Computed values

Crystal  Space group  Case  Functional  Remark  ¹⁷⁷Hf Fermi contact hyperfine interaction [MHz]  Axial part (A∥ − A_iso)/2 of the ¹⁷⁷Hf hyperfine tensor [MHz]
monoclinic HfO2  P21/c  Mo on Hf's site, charge -2, spin 1, about C1 symmetry, nucleus: Hf with 7 O at 1.99 to 2.28 Å, 3.93 Å from the atom with the most spin  PBEsol on HSE06 geometries  hardly checked against measurements for such a metal; this charge is never the stable one; the isotropic part lacks core polarization  5.55  0.42